First-principles data

At the HSE06 on r2SCAN geometries level, an O atom (bonded to 2 In and 1 Zn; to 3 In and 1 Zn without the defect; 3.07 Å from the defect) at an O vacancy (charge +2; the missing O was bonded to 1 In, 1 Ga and 1 Zn; nearest metals Zn at 2.2 Å, Ga at 3.0 Å, Zn at 3.4 Å, In at 3.4 Å and Zn at 3.4 Å) in low-density a-InGaZnO$_4$ model with ρ = 5.24 g·cm⁻³ (remark: such values missed their lab check; a learned potential made the glass; the structure isn't a minimum in HSE06; includes a lasting rearrangement of the glass) shows a ¹⁷O quadrupole coupling C_Q (eQV_zz/h) of 5.37 MHz. At the B3LYP-D4/C-PCM with no outer waters level, aqueous [Ru(NH2OH)2(OH)(H2O)3]²⁺ (octahedral, doublet, ligand bound by 2 amine N, protonated at O on N ×2; ligand, in any protonation state: hydroxylamine) shows a highest ν$_{harm}$ of 3801 cm⁻¹. According to PW6B95-D3(BJ)//ωB97X-D3(BJ), the reactant complex of the gas-phase protolysis Ir(acac)(cod) + HCl → Ir(cod)Cl + Hacac (singlet; Hacac: acetylacetone (enol), acac: acetylacetonate, cod: 1,5-cyclooctadiene) (remark: not checked against measurements) has a relative enthalpy at 298 K (vs. separated reactants) of -33.0 kJ/mol. At the r2SCAN with a full core hole level, an O atom (neighbours Ga at 2.06 Å (which has 5 O), Zn at 2.09 Å (5 O), In at 2.11 Å (6 O), In at 2.23 Å (6 O)) in amorphous phase of In-Ga-Zn-O with 2:1:1 cation stoichiometry (sample from quench run 2, no defects, structurally rearranged to lower energy, line broadening of 1 eV, absolute energy scale set by the measured peak of ZnO) (remark: such values missed their lab check; a learned potential made the glass) shows an O K-edge onset energy (σ = 0.25 Mb) of 531.85 eV, an O K-edge XAS centroid (528–548 eV) of 538.36 eV, an O K-edge XAS peak position (1st of 3 peaks) of 535.2 eV, an energy of the 2nd of 3 maxima in the oxygen K-edge X-ray absorption spectrum of 537.3 eV and a position of the 3rd of 3 oxygen K-edge X-ray absorption peaks of 541.7 eV. At the DFT-PBEsol level, randomly distributed substitutional Al on Zr sites in cubic zirconium nitride (ZrN) (Fm$\bar{3}$m) (24% of Zr sites, equivalent to 12.0 per 100 total lattice sites) shows a mass density of 6.70 g/cc and a ΔV/V$_0$ vs. the defect-free crystal with equal site count (uncertainty ≥ 0.5 percentage points) of -5.8 %. According to PBE0-D3(BJ), the gas-phase reaction SiBrCl3 → SiCl3 + Br has a reaction enthalpy Δ$_r$H at T = 298 K of 371.3 kJ/mol and an entropy of reaction at 298 K and 1 bar of 140 J/(mol K). According to DFT-PBEsol, Pbca HfO$_2$ with 6.25% Y cation-site substitution, 1.56% compensating O-site vacancies and 3.12% uncompensated O-site vacancies (fully relaxed, single Hf$_{30}$Y$_2$O$_{61}$ SQS) (remark: not checked against measurements) has a pseudocubic short-axis length of 5.021 angstrom, an intermediate pseudocubic lattice parameter of 5.044 angstrom and a max(a$_{pc}$, b$_{pc}$, c$_{pc}$) of 5.232 angstrom. According to detailed balance with unit sticking on rev-vdW-DF2, 1,3-CHD/Cu(111) (chd: 1,3-cyclohexadiene) (remark: this method missed its lab check on binding energies) has a log10 of the desorption rate constant in s⁻¹ at 200 °C of 9.4, a log10 of the desorption rate constant in s⁻¹ at 300 °C of 10.6 and a log10 of the desorption rate constant in s⁻¹ at 400 °C of 11.4. According to DFT-r2SCAN, an In atom (bonded to 6 O at 2.04 to 2.52 Å) in amorphous phase of In-Ga-Zn-O with 10:1:1 cation stoichiometry (defect-free, melt-quenched sample 3) (remark: such values missed their lab check, which had only other elements; a learned potential made the glass) has a ¹¹⁵In nuclear quadrupole coupling constant (C_Q) of -339 MHz and an electric field gradient asymmetry parameter of 0.51. At the scalar-relativistic r2SCAN level, the Ni + Hg system (two neutral atoms in free space) (pair energy minus the sum of the isolated-atom energies, lowest state found) (remark: not checked against measurements) shows a potential energy of interaction with the atoms 0.8 Å apart of 464.4 eV, a potential energy of interaction with the atoms 0.9 Å apart of 283.7 eV, a potential energy of interaction with the atoms 1 Å apart of 178.4 eV, a potential energy of interaction with the atoms 1.1 Å apart of 114.1 eV, a potential energy of interaction with the atoms 1.2 Å apart of 73.42 eV and a potential energy of interaction with the atoms 1.3 Å apart of 47.00 eV. At the rev-vdW-DF2 level, SiCH3* → CH3* + Si* on Ru(0001) shows a stretched C-Si bond length in the TS geometry (bond breaking) of 2.36 angstrom, a transition-state imaginary-mode wavenumber with immobile slab atoms, sign dropped of 126 cm⁻¹, a total net Bader charge of the adsorbed species in the TS geometry of 0.32 e and a ZPE difference between transition state and initial state of -0.06 eV. At the transition-state theory on optB88-vdW//r2SCAN+rVV10 level, MoCl5 adsorbed on amorphous MoO$_3$ with 4.1 OH/nm² (model of the native oxide on Mo) (surface cell area 1.46 nm², p = 10 Pa) (remark: not checked against measurements; one patch of a glass that a learned potential made) shows a log10(θ) at adsorption-desorption equilibrium for the intact molecule, 250 °C, reactions ignored of -2.7. According to HSE06 on r2SCAN geometries, a Ga atom (bonded to 4 O at 1.80 to 1.89 Å) in Ga$_2$O$_3$ in the amorphous state (defect-free, melt-quenched sample 4) (remark: such values missed their lab check; a learned potential made the glass) has a nuclear quadrupole coupling constant C_Q of ⁷¹Ga of -11.8 MHz. According to DFT (LDA), a stack of α-In2Se3-type Ga2Se3 (fourfold side up), α-In2Se3-type Ga2Se3 (fourfold side up) and α-In2Se3-type Ga2Se3 (fourfold side down) (bottom to top) in AcBbA BaCcB CaAbC stacking (sites lettered from the bottom, anions in capitals) (remark: not checked against measurements; rough, as the gap is nearly or fully closed) has a V_2 − V_1 (mean electrostatic potential at each layer's atoms, layers numbered from the bottom) of 872.3 mV and a V_3 − V_2 (mean electrostatic potential at each layer's atoms, layers numbered from the bottom) of -121.0 mV. According to rev-vdW-DF2, AlH(N(CH3)3) adsorbed on Al-terminated γ-TiAl(110) (remark: this method missed its lab check) has a formation energy relative to Al(s), CH$_4$(g), NH$_3$(g) and H$_2$(g) of 1.33 eV. At the DFT-r2SCAN level, a Zn atom (bonded to 4 O; to 5 O without the defect; 2.74 Å from the defect) at interstitial H (charge -1; as H on metal; nearest metals Zn at 1.7 Å, Zn at 1.8 Å, In at 2.7 Å, Zn at 2.7 Å and Zn at 2.9 Å) in a-InZnO (In:Zn = 1:3) (remark: not checked against measurements; a learned potential made the glass; usually not the lowest form at this charge; without the cell's charged background, about 0.2 eV higher per unit of positive charge; with the core hole its sign may differ) shows a Zn 1s XPS binding energy shift (initial-state approximation) referenced to the mean of all Zn sites in the defect-free film of -0.25 eV and an initial-state ΔBE(Zn 1s) vs. the same atom without the defect of 0.43 eV.